DFT results

formula; system; theory; remark; energy of molecular adsorption, with negative values meaning bound [eV]
a-SiO2 with an OH site density of 4.1 sites/nm²; "Hf(NO3)4 adsorbed on a full inhibitor layer of acetic acid (bound by AcOH + OH* → C2H3O2* + H2O; 3.4 per nm²), A = 1.45 nm² per cell"; HSE06-D3(BJ)//r2SCAN+rVV10; "not checked against measurements; one patch of a glass that a learned potential made; the slab has a lower form"; -1.32